Computed values

formula & space group & experiment & method & formation energy per atom [eV per atom] \\
\hline
Sm2SiO4Se & Pbcm & - & r2SCAN & -3.30 \\
ScC & #62 & - & r2SCAN & -0.59 \\
ordered Y₅Ge₁.₅Si₁.₅ & #189 & - & r2SCAN & -0.86 \\
AlGaTe₃ & #9 & - & r2SCAN+rVV10 & -0.45 \\
MoLaO₃ & #62 & - & r2SCAN+U+rVV10 & -2.98 \\
Magnéli phase W₁₈O₄₉ & - & formation enthalpy = -13800 kJ/mol (monoclinic) & r2SCAN & -2.30 \\
Ga₄CdSb₄S & #160 & - & r2SCAN & -0.34 \\
Sn₂Ti₆O & #139 & - & r2SCAN & -0.89 \\